Calculated properties

formula; space group; system; functional; mean atomic volume [Å^3/atom]
Zn2Ni12CuAg; Cmmm, orthorhombic; -1.5% biaxial strain in the (001) plane; GGA-PBEsol; 11